First-principles data

crystal  symmetry  case  functional  remark  average electron effective mass [m0]
orthorhombic lithium oxide  Pnma  +3% (100) biaxial strain, out-of-plane dimension fixed  AM05  -  0.73
orthorhombic CdPbSe2  Pmmn  -  vdW-DF3-opt2  doubtful: the gap is so narrow that the bands may be inverted  0.31